First-principles data

ZnSiN2 [R3m], Ga substituting for Si, substituted fraction x = 1/7; GGA-PBEsol (remark: doubtful); net spin magnetization integrated over the cell 0.065 Bohr magnetons; maximum atom-resolved spin moment 0.010 Bohr magnetons
Si4Ge3C [P-43m], Bi substituting for Ge, substituted fraction x = 1/24; LDA; N(E) within ~0.4 eV of E_F 0.122 states/eV per atom
Sn2SSe3, isolated sheet; TPSS (remark: doubtful); EA 5.31 eV
In6Te3Se2S [P3m1], Pb substituting for In (site 2 of 6), substituted fraction x = 1/24; PBE+D3(BJ); lattice constant a 4.185 Å; cell length c 25.26 Å; mean distance between the dopant and its 4 nearest neighbours 2.889 Å; relative change in volume per atom 0.877 %